ωB97X-D3(BJ) run on gaseous GaMe(NH2)2⁻, doublet, anion of: diamido(methyl)gallium (remark: the ion is at best metastable) finished: q_Hirshfeld(Ga) = 0.02 e, charge on the methyl ligand from Hirshfeld population analysis = -0.32 e, stockholder (Hirshfeld) charge on each amido group = -0.35 e, net Hirshfeld spin population at the Ga site = 0.68, sum of Hirshfeld atomic spin populations over the methyl ligand = 0.12, Hirshfeld spin population of each amido (NH₂) group = 0.10
ωB97X-D3(BJ) run on gaseous GaCl(NEt2)⁻, singlet, anion of: chloro(diethylamido)gallium finished: q_Hirshfeld(Ga) = -0.07 e, q_Hirshfeld(Cl) = -0.46 e, NEt2 ligand charge (Hirshfeld) = -0.47 e